| compound | theory | remark | result |
|---|---|---|---|
| Cd0.5625Zn0.4375Se/In0.5625Al0.4375As0.125P0.4375Sb0.4375 heterojunction (substrate: InP(110)) | HSE06 + SOC | this method failed a lab check: barrier for electrons | conduction band discontinuity ΔEc (positive if higher in In0.5625Al0.4375As0.125P0.4375Sb0.4375) 0.727 eV |
| Y3Si5 on Si(111), with segregated La | r²SCAN with HSE06 band edges | this method failed its lab check | n-type barrier height 0.24 eV; p-type barrier height 0.88 eV |
| rhombohedral Ni3S2 (10-11) on a monoclinic HfTe3 (001) substrate | r²SCAN+rVV10 | - | interfacial work of separation 0.70 J/m²; shortest interatomic distance across the interface 2.63 Å; contact potential Vc -0.20 eV |
| orthorhombic CdP2 (100) contacted by tetragonal Hf3Si2 (110) | r²SCAN+rVV10 with HSE06 band edges | this method failed a lab check: a barrier's change between two metals on one substrate | n-type barrier height 0.97 eV; p-type barrier height 1.15 eV |